Calculated properties

According to r2SCAN+rVV10, bcc W(110) deposited on perovskite CaSnO₃(010), fit 3 (remark: this method failed a lab check: work of separation) has a work of separation of 3.11 J/m².
According to r2SCAN+rVV10, CuAl₂(101) deposited on Ru(0001), fit 2 has a work of separation of 4.20 J/m², a shortest distance across of 2.43 Å and a contact potential of -0.417 eV.